When the $\mathrm{B_{N}}$-$\mathrm{N_{B}}$ complex in h-BN (space group P6$_{3}$/mmc, #194) (at the measured lattice, charge +1, spin 1/2, about Cs symmetry, nucleus: B with 3 N at 1.39 to 1.55 Å, 2.45 Å from the atom with the most spin) is calculated with DD-PBE0 on HSE06 geometries, the ¹¹B Fermi contact term A$_{iso}$ is -9.45 MHz, the ¹¹B anisotropic hyperfine constant b (A∥ = a + 2b) is -1.40 MHz, the ¹¹B nuclear quadrupole coupling eQV_zz/h is 3.41 MHz and the site spin magnetisation (Voronoi-cell integration) is 0.014 electrons.